Within r²SCAN on r²SCAN+rVV10 geometries, an unsupported (010) nanosheet comprising 6 cationic layers of antipolar Pbca-ZrO$_2$ (hkl in the 10.1 × 5.3 × 5.1 Å cell setting, 2 HF/51 Å² adsorbed on each face) (remark: not checked against measurements) is found to have a surface energy (mean of both faces, relative to the crystal and free HF at 0 K) of 0.09 J/m2, an energy relative to the bulk monoclinic (P21/c) phase and free HF at 0 K of 63.1 meV per cation and an energy of the crystal that it was cut from relative to the bulk monoclinic (P21/c) phase of 39.8 meV per cation.
a free-standing fluorite (Fm-3m) CeO$_2$(100) slab with 4 cation layers (unpassivated) was studied in r²SCAN on r²SCAN+rVV10 geometries (remark: not checked against measurements), where its surface energy (mean of both faces) equals 1.64 J/m2, its energy relative to the bulk cubic (fluorite, Fm-3m) phase equals 754.5 meV per cation and its magnitude of the difference between its faces' vacuum levels equals 0.01 eV.
a slab model of the orthorhombic Pca21 HfO$_2$ (100) surface (free-standing, 6 cation layers) (polar axis [001], replacements of 3 O by 2 N, 1 per side per 25 Å² cell) was studied in one-shot HSE06 on r²SCAN+rVV10 orbitals and geometries (remark: not checked against measurements), where its surface energy (mean of both faces, relative to the crystal and free NH3 and H2O at 0 K) equals 4.63 J/m2 and its energy relative to the bulk monoclinic (P21/c) phase and free NH3 and H2O at 0 K equals 1288.8 meV per cation.
a free-standing (10-10) film of 13 cation layers cut from α (corundum, R-3c) Ga2O3 (indexed on a 5.0 × 5.0 × 13.4 Å cell, bare) was studied in r²SCAN on r²SCAN+rVV10 geometries (remark: not checked against measurements), where its surface energy (mean of both faces) equals 1.77 J/m2, its energy relative to the bulk β (C2/m) phase equals 313.5 meV per cation, its energy of the crystal that it was cut from relative to the bulk β (C2/m) phase equals 28.6 meV per cation and its magnitude of the difference between its faces' vacuum levels equals 0.00 eV.
a free-standing (010) film of 5 cation layers cut from monoclinic (P21/c) Hf0.5Zr0.5O2 (Hf and Zr in alternate planes, bare) was studied in r²SCAN+rVV10 (remark: not checked against measurements), where its surface energy (mean of both faces) equals 1.69 J/m2, its energy relative to the bulk monoclinic (P21/c) phase equals 561.1 meV per cation and its magnitude of the difference between its faces' vacuum levels equals 0.01 eV.
Within r²SCAN on r²SCAN+rVV10 geometries, an unsupported (01$\bar{1}$1)-oriented slab of 6 cation layers from the P-3m1 hexagonal polymorph of La$_2$O$_3$ (3 oxygen each replaced by 2 fluorine on each side per 55 Å² cell, 2×1 in-plane supercell, Miller indices from a 3.9×3.9×6.1 Å cell) (remark: not checked against measurements) is found to have a surface energy (mean of both faces, relative to the crystal and free HF and H2O at 0 K) of -1.74 J/m2, an energy relative to the bulk hexagonal (P-3m1) phase and free HF and H2O at 0 K of -495.6 meV per cation, an energy change from the bare film (per O replaced by 2 F, taking up HF and giving off H2O, negative if favorable) of -2.838 eV and a magnitude of the difference between its faces' vacuum levels of 0.00 eV.
The (3 $\bar{1}$ 1) free surface of cobalt (Co) (Fm$\bar{3}$m, No. 225) (vicinal to (100), no surface reconstruction) was studied in r²SCAN+rVV10 on rescaled PBEsol geometries (remark: not checked against measurements), where its surface energy equals 3.02 J/m2.